Simulation summary

amorphous SiO₂ with a surface OH density of 4.1 nm⁻², band of the bend of OH bonded to Si (the 3rd highest in wavenumber of 3 such; one mode per cell) at the reacting site after the step O-H* + Hf(NEtMe)4 → O-Hf(NEtMe)3* + HNEtMe, 1.5 nm² per periodic cell | r²SCAN+rVV10 (remark: such values missed their lab check in r2SCAN+rVV10; one small patch, and a learned potential made the glass; the product may have lower forms) | harmonic normal-mode frequency: 1077 1/cm
clean RuAl(110) slab, Si atom (in C2H6Si; bonded to 2 C, and to 2 Ru of the surface) of reacted SiMe3Cl (split into C2H6Si (on Ru), CH3 (on Ru) and Cl (on Al and Ru)), surface coverage 1.00 nm⁻² | PBEsol ΔSCF on r²SCAN+rVV10 geometries (remark: its lab check passed, but had no case like this; other products may be lower) | Si 2p3/2 core-level binding energy (CLBE, Fermi-level reference, aligned to one measured peak): 99.24 eV
Ga-Zn-O in the amorphous phase (Ga:Zn at. ratio 2:1), Zn atom (bonded to 5 O; 3.58 Å from the defect) at an O vacancy holding one H (charge +1; as H on metal; the missing O was bonded to 3 Ga; nearest metals Ga at 1.9 Å, Ga at 2.4 Å, Ga at 2.6 Å, Ga at 3.0 Å and Zn at 3.3 Å) | DFT-r2SCAN (remark: not checked against measurements; a learned potential made the glass; includes a lasting rearrangement of the glass; without the cell's charged background, about 0.2 eV higher per unit of positive charge; with the core hole its sign may differ) | initial-state contribution to the Zn 1s binding energy shift from the average over Zn atoms in the defect-free film: -0.49 eV | initial-state chemical shift of the Zn 1s XPS binding energy from the same atom's defect-free value: -0.30 eV
non-crystalline InGaZnO₄, In atom (bonded to 5 O; 3.74 Å from the defect) at an O vacancy holding one H (charge -1; as H on metal; the missing O was bonded to 1 In and 2 Zn; nearest metals Zn at 1.9 Å, In at 2.2 Å, Zn at 2.4 Å, Ga at 3.0 Å and Zn at 3.5 Å) | HSE06 on r²SCAN geometries (remark: such values missed their lab check, which had only other elements; a learned potential made the glass; metals trap two of the electrons, and in HSE06 such forms are almost never as stable as charge +1) | ¹¹⁵In NMR quadrupolar coupling parameter C_Q: 231 MHz
the reaction CCHC(C)CHCHCC* → CCHCCHCHCC* + C* on Ru(0001) | rev-vdW-DF2 (remark: not checked against measurements) | reaction energy at infinite separation of the adsorbed species: -0.05 eV
amorphous In-Ga-Zn oxide (In:Ga:Zn = 3:1:1), In atom (neighbours O at 2.12, 2.18, 2.19, 2.23, 2.25 and 2.30 Å; nearest metal Zn at 3.10 Å; 4.81 Å from the defect) at an O vacancy (charge +1; the missing O was bonded to 1 In and 3 Zn; nearest metals In at 2.1 Å, Zn at 2.2 Å, Zn at 2.5 Å, Zn at 2.7 Å and Zn at 3.3 Å) | LAK on r²SCAN geometries (remark: a learned potential made the glass; it may ionize in a larger cell; this form is never the stable one in HSE06) | site-projected s spin magnetisation (PAW sphere): 0.005 electrons | p-projected spin density integrated over the atomic PAW sphere: 0.001 electrons | d-projected spin population within the atomic PAW sphere: 0.000 electrons
gaseous SiF2(OH), name: difluoro(hydroxo)silicon | ωB97X-D3(BJ) | silicon–fluorine distance (centre to ligand): 1.590 angstrom | Si-O internuclear distance: 1.632 angstrom | angle between two Si–F bonds: 107 deg | smallest F–Si–O bond angle: 106 deg | max. bond angle F-Si-O: 111 deg
gas-phase ion-pair formation e⁻ + MoO(Me-amd) → MoO⁺ + Me-amd⁻ + e⁻, Me-amd: N,N'-dimethylacetamidinato | ωB97M-V//ωB97X-D3(BJ) (remark: not checked against measurements; a ground state's spin is unsure) | thermodynamic threshold (T = 0 K): 10.45 eV
single H₂ molecule on suspended single-layer h-BN containing a one-ring, six-atom vacancy with 6 singly H-terminated edge atoms, at the saddle point for passage through the sheet | r²SCAN+rVV10 | mean outward in-plane relaxation of the nearest atoms around the opening, away from the guest: 0.07 angstrom | maximum displacement magnitude u_max among sheet atoms: 1.16 angstrom | sheet deformation energy: 0.25 eV | net spin magnetic moment μ_s: 0.00 μB
Na_i in Si-rich a-SiN:H with 13 at.% H, q = +1, E_F = E_g/2 above the VBM, average of the lowest-energy sites of all cells | r²SCAN+rVV10 on r²SCAN geometries (remark: not checked against measurements; the glass is a bond-switching model) | incorporation energy with respect to bulk Na: -0.93 eV | solution energy relative to a free sodium atom: -2.06 eV
dissociative electron capture by gaseous InCl₂(NSi₂H₆) to give InCl(NSi₂H₆)⁻ and atomic chlorine | PBE0-D3(BJ)//ωB97X-D3(BJ) (remark: not checked against measurements) | thermodynamic threshold (T = 0 K): 0.56 eV
non-crystalline In₂O₃, In atom (bonded to 6 O; to 5 O without the defect; 2.65 Å from the defect) at interstitial H (charge -1; as a hydroxyl; nearest metals In at 2.6 Å, In at 2.6 Å, In at 2.8 Å, In at 2.9 Å and In at 3.0 Å) | DFT-r2SCAN (remark: not checked against measurements; a learned potential made the glass; it may ionize in a larger cell; metals trap two of the electrons, and in HSE06 such forms are almost never as stable as charge +1; includes a lasting rearrangement of the glass; without the cell's charged background, about 0.2 eV higher per unit of positive charge; with the core hole its sign may differ) | initial-state contribution to the In 1s binding energy shift from the average over In atoms in the defect-free film: 0.46 eV | initial-state chemical shift of the In 1s XPS binding energy from the same atom's defect-free value: 0.05 eV
first intermediate in the aqueous cleavage of the Ge-Si bond of Ge(OSiH3)(SiH3)2-SiH3 (a cluster model of SiGe under its native oxide) by OH⁻, 3 further explicit waters, etchant at 1 mol/L, associative path; at this point: adduct | B3LYP-D4/C-PCM | length of the Ge–Si bond to the leaving group: 2.377 angstrom
the reaction Al(C2H5)Br* → AlBr* + C2H5* on Al-terminated γ-TiAl(110) | optB88-vdW//rev-vdW-DF2 (remark: the same calculation in rev-vdW-DF2 missed its lab check) | energy barrier for the surface reaction from the adsorbed initial state: 0.39 eV
distorted cubic TaN(100), bare, with adsorbed Si₂Cl₆, molecularly adsorbed at 0.65 per nm² | rev-vdW-DF2 (remark: partly dissociated, with a bond stretched by over 18%; the thin slab distorts; the surface is metastable, as it has a lower form) | shortest adsorbate–surface Cl–Ta distance: 2.50 angstrom
wurtzite AlN doped with 33.3% Gd on the cation sites, ε = +3% (biaxial), (0001) film, Al₃₂Gd₁₆N₄₈ SQS supercell, collective wurtzite-to-wurtzite inversion via the layered-hexagonal geometry | HSE06 on r²SCAN+rVV10 geometries (remark: not checked against measurements) | ΔE_sw (switching barrier): 235.1 meV per formula unit